| compound | space group | system | functional | result |
|---|---|---|---|---|
| Y2Fe2CSi2 | C2/m | at a pressure of 6 GPa | LDA | density of states N(E) averaged over approximately EF ± 0.2 eV 0.457 states/eV per atom |
| β-lithium aluminide | - | - | LDA | density of states N(E) averaged over approximately EF ± 0.2 eV 0.200 states/eV per atom; average band velocity magnitude at EF 5.359 10⁵ m/s |